DFT results

According to r2SCAN+D4, NH4P4NH2I8 (P1) has a total magnetic moment per atom of 0.00 Bohr magnetons per atom.
According to r2SCAN+rVV10, NaBeAsO4 (R-3m) has a G of 34.4 GPa and a Young modulus of 90.6 GPa.
At the DFT-r2SCAN level, YAu2 (P6/mmm) shows a density ρ of 12.34 g cm⁻³, a cohesive energy of the solid of 4.48 eV per atom and a Fermi-level density of states of 0.60 per eV per atom.
According to DD-r2SCANH with spin-orbit coupling, ZnAlAsTe (Pmn21) has an Eg^dir − Eg (DD-r2SCANH) of 0.00 eV.